DFT (r2SCAN) gives a Zn atom (bonded to 4 O; 4.00 Å from the defect) at an O vacancy (charge 0; the missing O was bonded to 1 In, 1 Ga and 1 Zn; nearest metals Zn at 1.4 Å, Ga at 1.7 Å, In at 1.9 Å, Zn at 2.8 Å and Zn at 3.4 Å) in low-density amorphous InGaZnO4 (5.53 g/cm³) (remark: not checked against measurements; a learned potential made the glass; with the core hole its sign may differ) a Zn 1s BE shift (initial state only) vs. mean Zn BE of the defect-free film of 0.09 eV and an initial-state Zn 1s core-level shift (CLS) from the same atom's binding energy in the pristine structure of -0.13 eV.
r2SCAN+rVV10 gives a 5-atom W cluster on the bare ZrN(100) surface (lowest-energy 2D structure, lying flat) a r_min(W-W) within the cluster of 2.45 Å, a shortest adsorbate–N(surface) distance of 2.00 Å, a net atomic charge summed over the cluster, Bader method of -0.41 e, a net Hirshfeld spin moment of the cluster of 2.8 μ_B and a cluster adhesion energy referenced to the unrelaxed gas-phase cluster in its supported shape (positive means bound) of 15.52 eV.
DFT (r2SCAN) gives an O atom (bonded to 1 In, 1 Ga and 1 Zn; 2.81 Å from the defect) at interstitial H (charge -1; as H on metal; nearest metals Zn at 1.7 Å, In at 1.9 Å, Ga at 2.9 Å, Zn at 3.4 Å and Zn at 3.5 Å) in amorphous In-Ga-Zn-O (In:Ga:Zn = 1:1:2) (remark: not checked against measurements; a learned potential made the glass; usually not the lowest form at this charge; without the cell's charged background, about 0.2 eV higher per unit of positive charge; with the core hole its sign may differ) an O 1s BE shift (initial state only) vs. mean O BE of the defect-free film of -0.02 eV and an initial-state O 1s core-level shift (CLS) from the same atom's binding energy in the pristine structure of -0.38 eV.
r2SCAN+rVV10//rev-vdW-DF2 gives the reaction Rh(C2H4)(Cp)* → Rh(Cp)* + C2H4* on Si-terminated MnP-type RhSi(011) (axes b < a < c) (remark: this method puts whole depositions too far uphill) an energy of reaction with all species adsorbed separately of -0.73 eV.